Calculated properties

We ran PBEsol on GaAl3N4 (space group P3m1) (under +3% of biaxial strain in the (0001) plane) and found that its a-axis length is 3.224 Å and its lattice constant c is 9.903 Å. We ran PBEsol on the (010) surface of MgV2O6 (space group C2/m) (6.9 Å film) and found that its EA is 4.84 eV. When a neutral Cl vacancy in Ni3PSn2Cl (space group R3m) (28-atom cell) is calculated with PBEsol, the density of states within about 0.4 eV of the Fermi energy is 0.555 states/eV per atom. We ran PBE on N substituting for O (site 6 of 6) in K3TaNb2O9 (space group Cm) (11.1% N) and found that its total spin magnetic moment of the cell is 1 Bohr magnetons and its highest spin magnetic moment among all atomic sites is 0.574 Bohr magnetons. When Al3Ga2Sb5 (space group Imm2) is calculated with r²SCAN, the ΔHf is -0.24 eV/atom. We ran PBEsol on N at the O position (N_O) (next to 1 Nb and 2 W) in NbO4W (space group Cmmm) (12.5% N doping) (remark: doubtful: the cells may differ in a second way, such as a distortion that only some of them made, so their differences needn't come from the stated change) and found that its density of states within about 0.4 eV of the Fermi energy is 0.393 states/eV per atom. We ran LDA on a neutral K-site vacancy (V_K) in KMgP (space group P4/nmm) (24-atom supercell) (remark: doubtful) and found that its total spin magnetic moment of the cell is 0.002 Bohr magnetons and its highest spin magnetic moment among all atomic sites is 0.000 Bohr magnetons. When Te at the S position (Te_S) in Pd2SSe3 (space group P2_1) (1/4 substitution) is calculated with rev-vdW-DF2 (remark: doubtful), the density of states within about 0.4 eV of the Fermi energy is 0.323 states/eV per atom.